Calculated properties

* gas-phase reaction Al(MeCp)I2 → AlHI2 + cyclo[C(CH2)CHCHCHCH]: transition-state theory on ωB97M(2)//PBE0-D3(BJ) with Lindemann falloff (remark: the same calculation in ωB97M-V missed its lab check on main-group rates; a bond opens before this saddle, over an unknown barrier) log10 of an upper bound on the rate constant in s⁻¹ (300 °C, in 100 Pa of N2) -6.9
* vacuum-separated HfO2 (111) slab containing 4 cation planes and constructed from the non-centrosymmetric orthorhombic structure (space group Pca2_1), polar axis c, with 4 H2O taken up on each face and 1 × (H⁺ taken off on the positive face and H⁺ added on the negative face) per 45 Å² cell: r2SCAN+rVV10 (remark: not checked against measurements; some molecules are loosely bound and turn easily; sensitive to the arrangement of H; the k-mesh can miss a band edge) electron affinity (from the bulk band edge, polarization's positive face) 1.25 eV, electron affinity (from the bulk band edge, polarization's negative face) 0.31 eV
* amorphous Si2N2O, reaction Si-N + HBr → Si-Br + H-N of one molecule with one Si-N bond, at one 1.75 Å bond picked as typical, with the attacked Si bonded to 2 O and 2 N, and the leaving N to 3 Si at angles of 131° and 132° to the bond: rev-vdW-DF2 on r2SCAN+rVV10 geometries (remark: the same calculation in r2SCAN+rVV10 missed its lab check on reaction energies; a learned potential made the glass) reaction energy (from the free gas and the empty glass, negative if favourable) 1.77 eV
* Sn-doped CaTiO3 perovskite (5 Sn replacing Ti per 8 f.u.), one quasi-random cell, stress-free: r2SCAN+rVV10 (remark: not checked against measurements) energy relative to 0.375 perovskite CaTiO3 + 0.625 perovskite CaSnO3 36.7 meV per formula unit